{"formula": "Ti8C2N3", "sg": "C2/m, #12", "xc": "GGA-PBEsol", "cell volume per atom [Å³/atom]": 11.6}